Crystal	Space group	Case	Functional	Remark	Result
C<sub>3</sub>Si	Imm2	-	PBE+D3(BJ)	-	directionally averaged hole effective mass (harmonic mean) 0.534 m_e
C<sub>2</sub>SiTa	P6<sub>3</sub>mc	external pressure of 12 GPa	PET-OMat-S (machine-learned potential)	-	mean atomic volume 12 Å^3/atom
Cd<sub>3</sub>SeTe<sub>2</sub>	Cm	under uniaxial strain of +1% in the [001] direction, other dimensions fixed	PBEsol	doubtful: the differences between the cells may be largely numerical noise or rounding	directionally averaged hole effective mass (harmonic mean) 0.118 m_e
L10 GaTi	P4/mmm	-	PBEsol	-	mean atomic volume 15 Å^3/atom